DFT results

HfTa$_2$N$_5$ (0 4 1) surface [Cmcm, orthorhombic] | r2SCAN meta-GGA | work function φ: 3.93 eV